DFT results

(111) L12 Mg$_{3}$In surface (Pm$\bar{3}$m, #221), Mg$_{3}$In termination above Mg$_{3}$In | r2SCAN | E$_{vac}$ − E$_{F}$: 3.8 eV
vanadium germanide V$_{7}$Ge (Pm$\bar{3}$, #200), (100) surface, V$_{2}$Ge termination above V | r2SCAN | E$_{vac}$ − E$_{F}$: 4.2 eV
erbium manganese silicide ErMn$_{2}$Si$_{2}$ (I4/mmm, #139), (101) surface, Mn termination above Si | r2SCAN | E$_{vac}$ − E$_{F}$: 4.1 eV
PdPtAgZn intermetallic (P4mm, #99), (001) surface, Ag termination above Pd | r2SCAN | E$_{vac}$ − E$_{F}$: 4.2 eV
HgCdTeS (R3m), (0001) surface, ending in Cd over S | r2SCAN+rVV10 | E$_{vac}$ − E$_{F}$: 3.2 eV
Y6Pt13Al4 (Im-3m), (110) surface, ending in Y2Pt3Al2 over 2 Y | r2SCAN | E$_{vac}$ − E$_{F}$: 4.2 eV
Ta$_{10}$W intermetallic (C2/m, #12), (40$\bar{3}$) surface, Ta$_{10}$W termination above Ta$_{10}$W | r2SCAN | E$_{vac}$ − E$_{F}$: 4.8 eV
BeZnGe2As4 (I-42m), (101) surface, ending in half a plane of As over Ge | r2SCAN | E$_{vac}$ − E$_{F}$: 4.4 eV
ruthenium manganese germanide Ru$_{2}$MnGe (Fm$\bar{3}$m, #225), (110) surface, Ru$_{2}$MnGe termination above Ru$_{2}$MnGe | r2SCAN | E$_{vac}$ − E$_{F}$: 4.6 eV
Fe$_{2}$Rh$_{4}$ZnGa intermetallic (P4/mmm, #123), (001) surface, FeZn termination above 2 Rh | r2SCAN | E$_{vac}$ − E$_{F}$: 3.4 eV
Y$_{5}$Ga$_{3}$ intermetallic (P4/ncc, #130), (100) surface, Y termination above Y and Ga | r2SCAN | E$_{vac}$ − E$_{F}$: 3.0 eV
(0001) Ti$_{2}$InN MAX phase surface, Ti termination above N | r2SCAN | E$_{vac}$ − E$_{F}$: 4.8 eV
ErCu4Al8(101) (No. 139), Al-terminated, with ErCu2Al2 beneath | r2SCAN | E$_{vac}$ − E$_{F}$: 4.1 eV
ytterbium ruthenium boride YbRu$_{3}$B$_{2}$ (P6/mmm, #191), (0001) surface, YbB$_{2}$ termination above 3 Ru | r2SCAN | E$_{vac}$ − E$_{F}$: 2.3 eV
palladium silicide Pd$_{4}$Si (Cmmm, #65), (010) surface, 2 Pd termination above Si | r2SCAN | E$_{vac}$ − E$_{F}$: 4.8 eV
(103) Magnéli phase V$_{7}$O$_{13}$ surface, a half layer of O termination above a half layer of O and O | r2SCAN | E$_{vac}$ − E$_{F}$: 5.1 eV
MgNiGe (Pnma), (100) surface, ending in Ni over Ge | r2SCAN | E$_{vac}$ − E$_{F}$: 4.9 eV
La4Au3Ge (Pmm2), (001) surface, ending in La over Au and Ge | r2SCAN | E$_{vac}$ − E$_{F}$: 2.5 eV
calcium gold zinc silicide CaAuZnSi$_{2}$ (I$\bar{4}$m2, #119), (001) surface, a half layer of AuZn termination above Si | r2SCAN | E$_{vac}$ − E$_{F}$: 4.0 eV
FePt4 (I4/m), (101) surface, ending in Fe over Pt | r2SCAN | E$_{vac}$ − E$_{F}$: 4.5 eV
MoP (molybdenum phosphide) (I4$_{1}$md, #109), (001) surface, P termination above Mo | r2SCAN | E$_{vac}$ − E$_{F}$: 5.4 eV
(001) σ-Ta$_{2}$Al surface, Ta$_{6}$Al$_{5}$ termination above 4 Ta | r2SCAN | E$_{vac}$ − E$_{F}$: 4.4 eV
La$_{5}$Bi$_{3}$ intermetallic (P6$_{3}$/mcm, #193), (10$\bar{1}$1) surface, a half layer of La termination above Bi | r2SCAN+rVV10 | E$_{vac}$ − E$_{F}$: 2.9 eV
PuIn3 (Pm-3m), (111) surface, ending in PuIn3 over PuIn3 | r2SCAN | E$_{vac}$ − E$_{F}$: 3.7 eV
CuMg4O5 (I4/mmm), (101) surface, ending in Cu over O | r2SCAN | E$_{vac}$ − E$_{F}$: 4.6 eV
Sm$_{5}$Tl$_{3}$ intermetallic (I4/mcm, #140), (110) surface, Sm$_{2}$Tl$_{2}$ termination above 2 Sm | r2SCAN | E$_{vac}$ − E$_{F}$: 3.6 eV
La5NiPb3 (P63/mcm), (0001) surface, ending in La (out of La2Ni) over La3Pb3 | r2SCAN | E$_{vac}$ − E$_{F}$: 2.5 eV
tantalum niobium carbide TaNb$_{2}$C$_{3}$ (C2/m, #12), (10$\bar{1}$) surface, TaNb$_{2}$C$_{3}$ termination above TaNb$_{2}$C$_{3}$ | r2SCAN | E$_{vac}$ − E$_{F}$: 3.6 eV
Li$_{4}$Ba intermetallic (P6$_{3}$/mmc, #194), (10$\bar{1}$1) surface, Li termination above Li and Li | r2SCAN | E$_{vac}$ − E$_{F}$: 2.7 eV
L12 ScGa3 (Pm-3m), (111) surface, ending in ScGa3 over ScGa3 | r2SCAN | E$_{vac}$ − E$_{F}$: 4.3 eV
manganese iron copper germanide MnFeCuGe$_{2}$ (Pmma, #51), (101) surface, Ge termination above Fe | r2SCAN | E$_{vac}$ − E$_{F}$: 4.4 eV
LaCoSi3 (I4mm), (001) surface, ending in La over Si | r2SCAN | E$_{vac}$ − E$_{F}$: 2.5 eV